Crystal, Case, Theory, Remark, Energy relative to the polar form [meV per 4-atom cell]
"monolayer SiGeS2 in the SnS structure, Si and S on top, Ge and S at the bottom", "in a form that is relaxed from a start with the two planes slid opposite ways, and the metals close together between the chalcogens, on the polar form's lattice", r²SCAN+rVV10, "not checked against measurements; the gap closes away from the polar form, so it's sensitive to the k-mesh", -184.84
"an SnS-type monolayer of Si2SeTe (Si and Se above, Si and Te below)", "in a form with the polar displacement along the diagonal, on its own relaxed lattice", LDA, "not checked against measurements; rough, as the gap is nearly or fully closed; the gap closes away from the polar form, so it's sensitive to the k-mesh; the gap closes, so it's sensitive to the k-mesh", 15.84
monolayer SiSe in the SnS structure, "polar displacement along the zigzag axis, polar-form lattice", LDA, "not checked against measurements; the gap closes away from the polar form, so it's sensitive to the k-mesh; the gap closes, so it's sensitive to the k-mesh", 43.84
monolayer SnTe in the SnS structure, "at +2% biaxial strain, in a form that is relaxed from a start with the two planes slid opposite ways, and the metals close together between the chalcogens, on the polar form's lattice", r2SCAN, not checked against measurements, 135.83